DFT results

We ran transition-state theory on optB88-vdW//r²SCAN+rVV10 on the reaction O-H* + HfCp2Me2 → O-Hf(C5H5)2Me* + CH4 (HfCp2Me2 = bis(cyclopentadienyl)dimethylhafnium) at a full inhibitor layer of bis(dimethylamino)dimethylsilane (bound by SiMe2(NMe2)2 + H* → SiC4H12N* + C2H7N; 2.1 per nm²) on non-crystalline SiO₂ with 4.1 surface OH groups per square nanometer (lateral cell area 1.45 nm², under 10 Pa of gas) (remark: not checked against measurements; one patch of a glass that a learned potential made; the slab has a lower form; with estimated vibrations) and found that its log10(net TOF / s⁻¹) at 150 °C, without competing reactions is -9.0, its log10(net TOF / s⁻¹) at 250 °C, without competing reactions is -7.8 and its log10(net TOF / s⁻¹) at 350 °C, without competing reactions is -6.9.